Within PBE, Hf2Si [I4/mcm] (compare: elements) is found to have an electronic band gap at the PBE level of 0.00 eV.
Ru3RhB6 [P-6m2] (compare: mixture) was studied in PBE, where its electronic band gap at the PBE level equals 0.00 eV.